Relaxed structures from a DFT study of these cases:
- an O vacancy with added 2 F near the interface of HfO2 on Ge(001)
- an O vacancy near the interface of HfO2 on Ge(001)

They can include metastable forms and reference structures, such as a clean host or a free molecule. Learned potentials proposed many of the starting structures, and made any amorphous part.

A periodic cell (F2Ge88H4Hf37O85, charge -1, net moment 1 μB), relaxed in r2SCAN:
216
Lattice="11.3521 0 0 0 11.3521 0 -0.0988 -0.4446 27.7928" pbc="T T T"
Ge 0.29 2.371 0.484
Ge 8.098 5.462 0.539
Ge 5.82 7.892 0.51
Ge 11.075 8.675 0.469
Ge 2.585 -0.009 0.641
Ge 5.043 3.143 0.604
Ge 3.244 4.903 0.605
Ge 8.789 11.181 0.691
Ge 9.779 6.948 1.689
Ge 7.043 9.72 1.718
Ge 4.155 1.315 1.933
Ge 1.412 4.023 1.931
Ge 4.136 6.804 1.903
Ge 6.857 4.005 2.007
Ge 1.251 9.818 1.994
Ge 10.043 1.321 2.084
Ge 11.251 5.54 3.155
Ge 2.744 8.338 3.247
Ge 8.447 8.352 3.247
Ge 5.627 11.165 3.193
Ge 8.439 2.684 3.333
Ge 2.737 2.621 3.443
Ge 5.586 5.531 3.428
Ge 11.324 11.196 3.526
Ge 7.03 1.201 4.693
Ge 9.864 4.159 4.691
Ge 1.318 6.914 4.658
Ge 7.037 6.984 4.747
Ge 4.194 9.769 4.662
Ge 4.167 4.085 4.795
Ge 9.822 9.741 4.767
Ge 1.381 1.258 4.903
Ge 5.639 2.658 6.128
Ge 2.743 5.539 6.128
Ge 8.475 5.579 6.143
Ge 11.29 8.332 6.121
Ge 5.617 8.407 6.135
Ge 11.279 2.743 6.169
Ge 2.844 11.177 6.191
Ge 8.432 11.193 6.155
Ge 7.047 4.124 7.527
Ge 4.173 6.972 7.526
Ge 1.36 9.757 7.54
Ge 4.247 1.274 7.596
Ge 9.858 1.287 7.552
Ge 1.364 4.146 7.586
Ge 9.889 6.966 7.601
Ge 7.033 9.803 7.59
Ge 11.303 -0.144 8.936
Ge 5.614 5.561 8.925
Ge 5.658 -0.123 9.011
Ge 8.483 2.748 8.958
Ge 2.84 2.754 8.969
Ge -0.028 5.562 8.999
Ge 2.767 8.367 8.973
Ge 8.508 8.445 9.001
Ge 1.384 1.295 10.299
Ge 7.036 6.992 10.32
Ge 7.089 1.333 10.377
Ge 9.93 4.133 10.399
Ge 4.225 4.195 10.436
Ge 1.35 6.991 10.441
Ge 4.192 9.794 10.36
Ge 9.934 9.848 10.48
Ge 2.79 -0.089 11.722
Ge 8.508 5.636 11.713
Ge 8.545 0.02 11.838
Ge 0.031 2.676 11.775
Ge 5.703 2.762 11.784
Ge 5.595 8.369 11.754
Ge 2.754 5.595 11.868
Ge 0.014 8.424 11.929
Ge 7.02 9.903 13.037
Ge 4.194 1.35 13.096
Ge 7.26 4.1 13.144
Ge 1.316 4.148 13.25
Ge 4.171 7.006 13.288
Ge 9.863 6.983 13.282
Ge 1.517 9.882 13.296
Ge 9.982 1.401 13.353
Ge 5.908 5.688 14.315
F 9.912 9.831 14.311
Ge 5.557 -0.116 14.422
Ge 10.835 5.131 14.495
Ge 8.254 8.432 14.481
Ge 2.889 2.778 14.563
Ge 9.134 3.344 14.588
O 6.794 7.269 14.709
Ge 3.242 8.829 14.685
Ge 11.221 11.08 14.682
O 4.416 10.126 15.298
H 6.348 0.587 15.539
O 4.055 3.453 15.604
F 1.964 1.626 15.711
H -0.039 5.427 15.903
O 5.953 5.306 16.063
O 8.072 8.879 16.228
O 8.751 3.08 16.306
O 3.091 5.871 16.291
O 2.622 8.597 16.292
O 11.088 10.995 16.394
O 8.547 6.02 16.671
Hf 6.682 7.213 16.834
O 0.022 8.011 17.048
O 5.066 8.184 17.206
Hf 7.554 4.258 17.438
Hf 4.139 4.582 17.363
Hf 1.896 6.995 17.439
O 8.135 0.609 17.521
O 4.401 0.713 17.472
O 5.838 3.13 17.537
Hf 4.154 9.918 17.608
O 2.191 10.713 17.63
O 2.437 3.355 17.877
O 0.341 5.705 17.896
Hf 2.485 1.306 18.037
Hf 0.362 9.811 18.003
Hf 6.299 1.255 18.109
Hf 8.193 9.935 18.108
Hf 9.904 6.789 18.181
O 6.21 10.409 18.19
O 5.86 5.737 18.373
O 7.72 7.812 18.524
Hf 9.778 1.628 18.571
O 0.544 1.363 18.692
O 9.962 10.936 18.732
O 2.9 5.683 18.822
O 10.513 3.581 18.909
O 8.341 5.321 18.947
O 1.948 8.401 18.909
O 8.061 2.774 18.973
O 10.02 8.659 19.04
Hf 1.058 4.237 19.128
O 4.094 9.95 19.635
Hf 6.834 6.542 19.923
O 5.848 1.003 20.013
O 2.892 1.108 19.985
O 4.27 3.727 20.021
O 0.655 10.335 20.04
O 10.258 6.175 20.093
O 7.923 10.24 20.16
Hf 9.162 4.16 20.432
O 6.023 8.247 20.545
O 10.066 1.554 20.658
Hf 2.483 9.176 20.742
Hf 9.851 9.943 20.718
O 1.249 2.945 20.75
Hf 3.436 5.447 20.817
Hf 5.886 10.31 20.754
Hf 0.889 0.946 20.915
O 1.33 5.425 20.868
Hf 4.475 2.086 21.073
O 7.909 5.56 21.314
O 3.363 7.407 21.285
O 5.4 5.828 21.447
O 10.502 4.393 21.929
Hf 10.901 6.638 21.937
O 9.414 8.347 21.859
O 8.107 3.148 21.981
O 0.792 8.327 21.955
O 4.161 9.608 22.079
O 1.934 10.87 22.102
O 10.732 10.988 22.259
O 5.338 0.384 22.388
Hf 5.126 7.807 22.401
Hf 1.014 3.961 22.52
O 8.079 0.358 22.562
O 3.149 1.807 22.561
O 3.052 4.486 22.585
Hf 9.433 1.726 22.7
O 5.336 3.181 22.696
Hf 6.792 4.574 22.699
O 6.697 9.313 22.74
O 0.302 1.95 23.038
Hf 3.559 -0.107 23.408
O 6.725 6.774 23.357
Hf 0.59 9.751 23.404
O 0.786 5.848 23.456
O 9.521 6.406 23.453
Hf 8.335 8.162 23.669
Hf 6.706 -0.183 23.935
Hf 3.734 3.28 24.058
O 2.439 9.666 24.226
O 4.549 7.49 24.315
O 9.494 3.363 24.424
O 10.325 8.937 24.398
O 1.642 3.638 24.565
O 7.253 4.668 24.634
O 9.631 0.914 24.672
O 4.896 10.473 24.758
O 2.848 1.368 24.941
O 8.012 9.879 24.905
O 6.975 1.533 25.022
Hf 0.857 1.677 25.037
O 4.685 4.756 25.004
O 0.389 -0.311 25.083
Hf 9.232 5.348 25.109
Hf 5.997 6.299 25.289
Hf 1.379 5.687 25.417
O 8.054 7.029 25.494
Hf 3.603 8.805 25.621
Hf 9.804 10.482 25.606
Hf 8.592 2.243 25.841
O 2.166 7.432 25.831
O 10.928 5.674 26.108
O 10.958 2.281 26.632
O 5.2 7.8 26.665
O 8.565 4.077 26.935
O 2.417 4.706 26.855
O 8.643 0.411 27.022
H 5.419 2.29 26.996
H 0.345 7.867 26.976
O 3.26 9.91 27.25
O 1.402 0.754 27.628
O 6.642 6.002 27.596
O 9.882 9.598 27.588

A periodic cell (F2Ge88H4Hf37O85, charge -2), relaxed in r2SCAN:
216
Lattice="11.3521 0 0 0 11.3521 0 -0.0988 -0.4446 27.7928" pbc="T T T"
Ge 11.085 8.854 0.398
Ge 0.43 2.5 0.477
Ge 8.203 5.55 0.52
Ge 5.901 7.977 0.493
Ge 2.721 0.082 0.595
Ge 5.164 3.265 0.643
Ge 8.758 0.044 0.655
Ge 3.355 5.039 0.66
Ge 9.863 7.07 1.647
Ge 7.11 9.83 1.698
Ge 4.258 1.408 1.929
Ge 4.251 6.923 1.947
Ge 1.326 9.932 1.929
Ge 10.127 1.444 2.033
Ge 1.519 4.126 1.953
Ge 6.978 4.125 2.034
Ge 11.327 5.644 3.14
Ge 2.802 8.443 3.243
Ge 8.519 8.449 3.223
Ge 5.705 11.248 3.198
Ge 8.54 2.777 3.348
Ge 2.834 2.707 3.447
Ge 5.677 5.617 3.462
Ge 0.031 11.288 3.476
Ge 7.121 1.281 4.69
Ge 9.955 4.257 4.698
Ge 1.393 7.001 4.652
Ge 7.127 7.075 4.746
Ge 9.897 9.829 4.746
Ge 4.266 9.864 4.665
Ge 4.251 4.162 4.817
Ge 1.448 1.336 4.869
Ge 5.717 2.718 6.141
Ge 2.794 5.606 6.141
Ge 8.543 5.654 6.147
Ge 0.004 8.409 6.11
Ge 5.671 8.459 6.134
Ge 2.894 -0.097 6.185
Ge 8.496 -0.099 6.162
Ge -0.002 2.802 6.162
Ge 7.13 4.178 7.53
Ge 4.224 7.035 7.543
Ge 1.429 9.825 7.535
Ge 4.307 1.33 7.6
Ge 9.937 1.339 7.553
Ge 1.419 4.194 7.601
Ge 9.968 7.031 7.588
Ge 7.088 9.844 7.59
Ge 5.649 5.582 8.919
Ge 0.015 -0.112 8.953
Ge 5.679 -0.116 9.019
Ge 2.875 2.772 8.995
Ge 8.559 2.788 8.962
Ge -0.01 5.591 9.012
Ge 2.802 8.433 8.994
Ge 8.572 8.474 8.998
Ge 7.179 1.299 10.316
Ge 7.087 7.022 10.281
Ge 1.396 1.351 10.351
Ge 4.264 4.216 10.441
Ge 1.383 7.025 10.427
Ge 4.192 9.848 10.439
Ge 9.965 4.171 10.453
Ge 9.982 9.88 10.493
Ge 5.764 2.686 11.685
Ge 8.442 5.608 11.735
Ge 5.71 8.424 11.719
Ge 2.766 -0.021 11.852
Ge 8.701 0.126 11.854
Ge 0.034 2.69 11.854
Ge 2.823 5.693 11.865
Ge -0.021 8.361 11.958
Ge 7.156 9.957 12.976
Ge 7.232 4.008 13.136
Ge 4.245 1.436 13.155
Ge 1.429 4.188 13.259
Ge 4.512 6.919 13.26
Ge 9.776 6.917 13.321
Ge 1.568 9.74 13.354
Ge 10.341 1.127 13.487
Ge 5.337 4.901 14.348
Ge 5.638 -0.123 14.361
Ge 10.799 5.008 14.448
Ge 9.155 3.104 14.472
Ge 3.408 3.302 14.506
Ge 8.077 8.333 14.495
F 9.957 9.593 14.475
Ge 3.458 8.685 14.567
O 6.614 7.298 14.705
O 4.563 10.028 15.206
Ge 0.155 9.85 15.38
H 6.432 0.546 15.511
F 1.444 1.354 15.829
H 11.2 5.346 15.872
O 5.827 5.087 16.076
O 3.542 2.879 16.216
O 8.607 2.967 16.188
O 2.928 8.447 16.216
O 7.977 8.763 16.261
O 3.054 5.649 16.41
O 0.41 8.401 16.427
O 10.806 10.847 16.636
O 8.427 5.863 16.669
Hf 6.578 7.059 16.73
O 4.398 0.572 17.332
Hf 1.914 7.012 17.334
Hf 7.459 4.089 17.38
O 5.081 8.054 17.377
O 8.2 0.399 17.524
Hf 2.451 1.353 17.521
Hf 4.139 9.832 17.506
O 2.176 10.635 17.52
O 5.768 2.969 17.598
Hf 4.011 4.394 17.648
O 0.224 5.92 17.843
Hf 6.309 1.061 17.985
Hf 8.268 9.731 18.126
O 2.151 3.334 18.157
Hf 9.642 6.564 18.238
Hf 0.354 9.878 18.238
O 6.17 10.281 18.201
O 5.75 5.582 18.394
O 10.043 8.503 18.412
Hf 9.796 1.451 18.525
O 0.544 1.076 18.642
O 7.686 7.62 18.551
O 8.061 2.588 18.924
O 10.472 3.478 18.883
O 2.75 5.711 18.904
O 1.787 8.315 18.911
O 8.235 5.117 18.956
O 9.867 10.806 19.088
Hf 0.864 4.398 19.22
O 3.966 9.858 19.554
O 2.952 1.146 19.78
O 5.812 0.942 19.885
O 4.242 3.775 19.887
Hf 6.722 6.397 19.899
O 7.74 10.055 20.135
O 10.165 6.061 20.184
O 0.737 10.273 20.173
Hf 9.037 3.921 20.445
O 5.94 8.131 20.512
O 10.025 1.471 20.649
Hf 5.75 10.215 20.555
Hf 1.169 0.95 20.67
O 1.242 2.989 20.764
Hf 3.373 5.446 20.849
Hf 2.451 9.117 20.765
Hf 4.467 2.075 20.881
O 1.202 5.507 21.014
Hf 9.453 10.489 21.114
O 7.814 5.377 21.293
O 3.337 7.358 21.357
O 5.336 5.772 21.502
O 10.421 3.918 21.929
Hf 10.964 6.758 21.925
O 9.528 8.594 21.907
O 4.181 9.558 22.044
O 8.033 3.004 22.076
O 0.89 8.323 22.143
O 2.021 10.862 22.068
O 5.409 0.337 22.245
O 8.281 0.221 22.378
O 3.181 1.778 22.431
Hf 5.166 7.757 22.4
O 10.838 -0.137 22.47
O 5.327 3.152 22.519
Hf 0.994 3.925 22.604
O 3.017 4.443 22.552
O 6.753 9.225 22.735
Hf 9.688 1.889 22.761
Hf 6.767 4.504 22.762
Hf 3.639 -0.092 23.31
O 9.521 6.443 23.345
O 0.386 2.063 23.357
O 6.775 6.699 23.374
O 0.612 5.742 23.523
Hf 0.606 9.876 23.46
Hf 8.377 8.207 23.655
Hf 6.763 -0.18 23.775
Hf 3.841 3.239 23.963
O 4.608 7.494 24.333
O 2.444 9.88 24.329
O 9.565 3.419 24.431
O 10.335 9.053 24.459
O 9.311 1.001 24.625
O 4.998 10.436 24.643
O 1.851 3.709 24.661
O 7.386 4.552 24.729
O 6.722 1.625 24.78
O 4.873 4.736 24.802
O 3.116 1.419 24.895
O 7.979 9.906 24.891
Hf 9.373 5.393 25.062
O 0.308 -0.132 25.154
Hf 1.134 1.734 25.229
Hf 6.083 6.309 25.297
Hf 1.444 5.736 25.441
O 8.13 7.015 25.467
Hf 8.27 2.443 25.649
Hf 3.681 8.876 25.566
Hf 9.729 10.643 25.587
O 2.186 7.528 25.685
O 10.997 5.751 26.166
O 11.198 2.486 26.64
O 5.248 7.821 26.648
O 8.646 4.13 26.945
O 2.59 4.959 26.906
H 0.291 8.072 26.863
O 8.513 0.616 26.983
H 5.54 2.438 27.02
O 3.401 9.957 27.24
O 1.599 0.912 27.564
O 6.71 6.063 27.595
O 9.864 9.798 27.572

A periodic cell (F2Ge88H4Hf37O85, charge -2), relaxed in r2SCAN:
216
Lattice="11.3521 0 0 0 11.3521 0 -0.0988 -0.4446 27.7928" pbc="T T T"
Ge 11.029 8.79 0.398
Ge 0.36 2.447 0.482
Ge 8.14 5.5 0.51
Ge 5.848 7.927 0.496
Ge 2.658 0.042 0.588
Ge 5.09 3.197 0.621
Ge 3.309 4.974 0.669
Ge 8.716 11.334 0.655
Ge 9.804 7.01 1.651
Ge 7.056 9.774 1.712
Ge 4.199 1.357 1.931
Ge 1.268 9.876 1.918
Ge 10.076 1.38 2.048
Ge 1.465 4.072 1.956
Ge 6.91 4.062 2.013
Ge 4.205 6.856 1.953
Ge 11.291 5.611 3.136
Ge 2.768 8.405 3.215
Ge 8.486 8.409 3.226
Ge 5.66 11.206 3.204
Ge 8.493 2.742 3.326
Ge 2.793 2.666 3.453
Ge 5.655 5.579 3.453
Ge 0.006 11.24 3.482
Ge 1.365 6.967 4.649
Ge 7.081 1.247 4.689
Ge 9.91 4.217 4.683
Ge 4.215 9.811 4.661
Ge 4.228 4.129 4.806
Ge 7.098 7.04 4.756
Ge 9.871 9.783 4.753
Ge 1.412 1.293 4.887
Ge 5.703 2.705 6.133
Ge 2.799 5.592 6.122
Ge 8.535 5.631 6.149
Ge -0.003 8.385 6.114
Ge 5.657 8.455 6.128
Ge 8.489 11.244 6.145
Ge -0.022 2.794 6.159
Ge 2.885 11.229 6.187
Ge 7.11 4.168 7.54
Ge 4.228 7.01 7.54
Ge 1.415 9.803 7.547
Ge 4.299 1.318 7.594
Ge 9.914 1.331 7.555
Ge 1.424 4.188 7.584
Ge 9.959 7.006 7.602
Ge 7.08 9.848 7.578
Ge 0.015 -0.092 8.94
Ge 5.675 5.598 8.942
Ge 5.713 -0.078 9.007
Ge 2.898 2.796 8.974
Ge 8.558 2.799 8.971
Ge 0.044 5.605 9.008
Ge 2.827 8.416 8.983
Ge 8.568 8.489 8.979
Ge 1.444 1.332 10.322
Ge 7.12 7.035 10.319
Ge 7.149 1.371 10.373
Ge 10.018 4.166 10.426
Ge 4.252 9.845 10.376
Ge 4.282 4.219 10.451
Ge 1.41 7.041 10.459
Ge 9.983 9.885 10.471
Ge 8.617 5.707 11.717
Ge 5.703 8.441 11.739
Ge 2.822 -0.072 11.757
Ge 8.619 0.063 11.834
Ge 0.096 2.687 11.822
Ge 5.773 2.776 11.792
Ge 2.821 5.643 11.866
Ge 0.059 8.488 11.941
Ge 4.255 1.343 13.115
Ge 7.365 4.14 13.092
Ge 7.123 9.955 13.071
Ge 4.303 7.044 13.222
Ge 1.382 4.19 13.262
Ge 9.963 7.033 13.342
Ge 10.041 1.373 13.416
Ge 1.519 9.922 13.364
F 4.43 4.131 14.179
Ge 5.974 5.669 14.268
Ge 5.579 -0.149 14.443
Ge 3.084 2.942 14.536
Ge 10.891 5.127 14.521
Ge 8.291 8.435 14.55
Ge 9.166 3.346 14.597
Ge 3.263 8.767 14.631
O 6.868 7.289 14.696
Ge 0.124 -0.034 14.897
O 4.43 10.062 15.274
H 6.334 0.543 15.597
F 1.255 1.278 15.674
H 0.018 5.388 15.935
O 6.013 5.26 16.006
O 3.377 2.746 16.235
O 2.648 8.444 16.232
O 8.72 3.052 16.305
O 8.025 8.86 16.28
O 3.05 5.595 16.416
O 10.791 10.701 16.36
O 8.538 5.979 16.683
Hf 6.63 7.162 16.817
O 0.046 7.908 17.024
O 5.006 8.097 17.197
O 4.332 0.564 17.403
Hf 7.487 4.219 17.42
Hf 1.862 6.904 17.433
O 8.096 0.507 17.5
O 5.762 3.046 17.472
Hf 4.034 9.828 17.547
O 2.076 10.662 17.499
Hf 3.973 4.376 17.642
Hf 2.42 1.329 17.728
O 0.281 5.649 17.928
Hf 6.227 1.137 17.987
Hf 0.258 9.7 18.053
O 2.191 3.341 18.219
Hf 9.85 6.716 18.181
Hf 8.181 9.829 18.16
O 6.116 10.307 18.218
O 5.802 5.622 18.369
Hf 9.717 1.552 18.526
O 7.611 7.72 18.535
O 0.481 1.2 18.582
O 9.874 8.618 18.835
O 2.809 5.695 18.941
O 1.877 8.328 18.899
O 9.85 10.901 18.897
O 8.001 2.705 18.961
O 10.441 3.475 18.973
O 8.306 5.252 18.951
Hf 0.865 4.302 19.336
O 3.941 9.898 19.57
O 2.873 1.135 19.771
O 5.756 0.99 19.884
O 4.262 3.762 19.904
Hf 6.76 6.449 19.905
O 0.62 10.218 20.058
O 7.736 10.173 20.149
O 10.246 6.099 20.173
Hf 9.042 4.028 20.456
O 5.933 8.167 20.5
O 10.058 1.397 20.625
Hf 5.731 10.247 20.567
Hf 0.981 0.863 20.667
Hf 2.42 9.111 20.754
Hf 4.423 2.082 20.93
O 1.233 2.879 20.854
Hf 3.396 5.437 20.888
O 1.242 5.455 21.048
Hf 9.552 10.397 20.983
O 7.84 5.456 21.316
O 3.334 7.363 21.353
O 5.359 5.787 21.486
O 10.436 3.939 21.922
Hf 10.969 6.734 21.944
O 9.525 8.565 21.901
O 8.038 3.023 22.029
O 4.175 9.565 22.035
O 2.013 10.849 21.999
O 0.885 8.316 22.123
O 5.421 0.339 22.232
O 10.903 -0.14 22.36
O 8.357 0.154 22.366
Hf 5.162 7.773 22.402
O 3.2 1.755 22.499
O 5.327 3.159 22.545
O 3.027 4.401 22.575
Hf 9.648 1.852 22.748
Hf 0.997 3.886 22.651
Hf 6.772 4.512 22.747
O 6.746 9.226 22.715
Hf 3.642 -0.117 23.31
O 0.328 2.049 23.41
O 9.522 6.423 23.36
O 6.758 6.716 23.372
Hf 0.602 9.867 23.445
O 0.631 5.725 23.532
Hf 8.37 8.188 23.645
Hf 6.796 -0.199 23.743
Hf 3.839 3.214 24.018
O 4.58 7.481 24.316
O 2.44 9.854 24.289
O 9.495 3.387 24.412
O 10.334 9.036 24.427
O 9.326 0.949 24.617
O 5.004 10.426 24.623
O 1.84 3.677 24.688
O 7.334 4.583 24.699
O 6.748 1.602 24.764
O 3.098 1.389 24.936
O 4.817 4.73 24.877
O 7.974 9.874 24.884
O 0.302 -0.175 25.133
Hf 9.328 5.368 25.074
Hf 1.114 1.699 25.26
Hf 6.055 6.3 25.297
Hf 1.424 5.721 25.458
O 8.118 7.007 25.468
Hf 3.659 8.855 25.563
Hf 9.724 10.595 25.591
Hf 8.293 2.369 25.675
O 2.163 7.52 25.686
O 10.966 5.711 26.158
O 11.111 2.423 26.64
O 5.209 7.806 26.647
O 8.598 4.096 26.922
O 2.529 4.948 26.936
H 0.224 8.006 26.858
O 8.496 0.565 26.98
H 5.459 2.366 26.998
O 3.352 9.95 27.215
O 1.538 0.876 27.548
O 6.665 6.03 27.57
O 9.817 9.74 27.563

A periodic cell (F2Ge88H4Hf37O85, charge -2), relaxed in r2SCAN:
216
Lattice="11.3521 0 0 0 11.3521 0 -0.0988 -0.4446 27.7928" pbc="T T T"
Ge 11.088 8.762 0.435
Ge 0.313 2.441 0.492
Ge 8.166 5.508 0.49
Ge 5.867 7.934 0.503
Ge 2.647 0.058 0.587
Ge 5.099 3.222 0.63
Ge 3.282 4.984 0.699
Ge 8.77 11.273 0.689
Ge 9.833 7 1.657
Ge 7.071 9.768 1.72
Ge 4.201 1.367 1.922
Ge 4.212 6.877 1.95
Ge 1.449 4.055 1.976
Ge 6.935 4.078 2.002
Ge 1.295 9.896 1.951
Ge 10.077 1.368 2.079
Ge 11.286 5.59 3.161
Ge 8.487 8.388 3.231
Ge 5.656 11.208 3.195
Ge 8.484 2.736 3.345
Ge 2.773 8.407 3.25
Ge 2.781 2.643 3.46
Ge 5.647 5.567 3.451
Ge 0.005 11.233 3.515
Ge 7.07 1.244 4.686
Ge 9.908 4.21 4.705
Ge 1.357 6.967 4.654
Ge 4.229 9.822 4.678
Ge 4.214 4.117 4.806
Ge 7.09 7.023 4.751
Ge 9.859 9.773 4.759
Ge 1.413 1.289 4.903
Ge 5.679 2.682 6.144
Ge 2.775 5.581 6.128
Ge 5.64 8.418 6.136
Ge 11.321 8.362 6.128
Ge 8.461 11.224 6.149
Ge 11.312 2.772 6.173
Ge 8.507 5.609 6.159
Ge 2.854 11.205 6.211
Ge 7.094 4.143 7.541
Ge 4.281 1.289 7.603
Ge 9.893 1.312 7.553
Ge 1.393 4.185 7.584
Ge 4.192 7.001 7.553
Ge 9.93 6.988 7.611
Ge 1.381 9.78 7.559
Ge 7.064 9.814 7.569
Ge 5.632 5.557 8.931
Ge 2.847 2.764 8.961
Ge 8.527 2.755 8.977
Ge -0.008 5.577 9.032
Ge 2.786 8.411 9.008
Ge 8.527 8.455 8.997
Ge 5.666 11.193 9.005
Ge 11.297 11.202 8.958
Ge 1.391 1.307 10.281
Ge 7.151 1.257 10.318
Ge 7.032 7.033 10.298
Ge 4.24 4.181 10.432
Ge 4.219 9.805 10.438
Ge 9.959 4.147 10.454
Ge 1.346 7.044 10.464
Ge 9.899 9.87 10.52
Ge 2.811 -0.009 11.747
Ge 5.732 2.631 11.677
Ge 8.478 5.679 11.702
Ge 0.085 2.654 11.815
Ge 2.789 5.648 11.844
Ge 5.716 8.432 11.812
Ge 8.432 -0.079 11.925
Ge -0.034 8.455 11.991
Ge 7.186 4.087 12.988
Ge 4.288 1.316 13.184
Ge 1.48 4.106 13.24
Ge 9.971 1.337 13.311
Ge 9.83 6.947 13.344
Ge 4.35 6.97 13.261
Ge 7.265 9.581 13.344
Ge 1.488 9.984 13.275
F 10.057 9.774 14.171
Ge 5.324 4.917 14.26
Ge 9.065 3.319 14.403
Ge 10.893 5.011 14.387
Ge 5.526 10.956 14.423
Ge 3.465 3.237 14.492
Ge 3.073 8.678 14.557
Ge 11.16 11.081 14.764
O 6.579 7.546 15.157
Ge 8.362 7.648 15.249
O 4.249 9.942 15.355
H 6.155 0.46 15.551
F 1.442 1.435 15.701
O 1.946 7.963 15.689
H 11.281 5.221 15.837
O 6.113 5.043 15.886
O 8.549 3.146 16.102
O 3.435 2.987 16.245
O 8.675 9.039 16.27
O 8.823 6.292 16.397
O 10.934 11.012 16.483
O 3.625 5.772 16.637
Hf 5.48 6.938 16.742
Hf 7.422 4.234 17.302
O 4.004 8.149 17.331
O 2.24 10.706 17.408
Hf 2.374 1.451 17.48
Hf 2.107 7.071 17.499
O 11.234 8.191 17.522
O 8.24 0.512 17.627
O 4.325 0.873 17.554
O 5.785 3.083 17.621
Hf 4.17 10.115 17.678
O 6.154 10.526 17.739
O 0.518 5.711 17.775
Hf 4.008 4.237 17.883
O 6.673 8.037 17.892
Hf 10.035 6.692 18.035
Hf 8.055 9.724 17.991
Hf 6.373 1.22 18.134
Hf 0.453 10.01 18.116
O 2.167 3.307 18.294
O 5.827 5.644 18.368
O 0.55 1.045 18.617
Hf 9.83 1.416 18.587
O 8.451 5.311 18.64
O 8.035 2.727 18.89
O 10.512 3.391 18.908
O 2.817 5.646 19.041
O 1.962 8.413 18.978
O 9.895 10.521 18.962
O 8.825 7.957 19.076
Hf 0.836 4.429 19.36
Hf 7.124 6.867 19.519
O 4.145 9.958 19.691
O 2.953 1.121 19.942
O 5.822 0.938 20.005
O 4.307 3.74 20.02
O 10.427 5.918 20.064
O 7.614 10.241 20.057
O 0.841 10.311 20.099
Hf 9.021 4.08 20.303
O 9.978 1.282 20.607
O 6.045 8.139 20.587
Hf 1.166 0.904 20.753
O 1.25 2.951 20.84
Hf 2.504 9.152 20.801
Hf 5.804 10.293 20.891
Hf 4.452 2.04 21.044
Hf 3.402 5.413 20.996
O 7.73 5.513 21.019
Hf 9.378 10.441 21.035
O 1.253 5.479 21.149
O 3.357 7.367 21.331
O 5.223 5.717 21.784
O 8.013 3.082 21.891
O 10.389 3.872 21.853
Hf 10.984 6.703 21.913
O 9.479 8.582 21.882
O 0.878 8.29 22.102
O 1.997 10.859 22.143
O 4.161 9.548 22.171
O 10.791 -0.235 22.406
O 8.208 0.238 22.377
O 5.369 0.394 22.409
Hf 5.162 7.716 22.401
O 3.157 1.772 22.578
Hf 6.779 4.588 22.6
Hf 9.576 1.879 22.706
O 5.328 3.171 22.695
Hf 0.945 3.861 22.662
O 2.965 4.419 22.709
O 6.731 9.336 22.719
O 9.457 6.399 23.257
O 6.799 6.798 23.346
O 0.295 1.996 23.358
Hf 0.573 9.83 23.436
Hf 3.595 -0.101 23.456
O 0.507 5.686 23.565
Hf 8.358 8.192 23.623
Hf 6.768 -0.169 23.917
Hf 3.825 3.261 24.107
O 4.601 7.468 24.34
O 9.448 3.35 24.38
O 10.325 8.972 24.447
O 2.412 9.803 24.358
O 9.334 0.888 24.596
O 7.287 4.666 24.565
O 1.731 3.647 24.741
O 4.995 10.443 24.74
O 7.967 9.847 24.922
O 3.036 1.384 25.012
O 6.791 1.601 24.954
Hf 9.289 5.368 24.994
O 0.3 -0.214 25.144
O 4.733 4.731 25.105
Hf 1.044 1.684 25.249
Hf 6.054 6.281 25.282
Hf 1.345 5.669 25.49
O 8.136 7 25.457
Hf 3.631 8.792 25.598
Hf 9.745 10.54 25.6
O 2.161 7.438 25.718
Hf 8.421 2.293 25.76
O 10.881 5.696 26.166
O 10.976 2.338 26.647
O 5.224 7.808 26.666
O 8.545 4.108 26.872
H 0.324 7.983 26.914
O 8.563 0.494 27.014
H 5.452 2.373 27.012
O 2.37 4.89 27.017
O 3.305 9.913 27.241
O 1.499 0.888 27.562
O 6.695 6.05 27.588
O 9.868 9.689 27.592
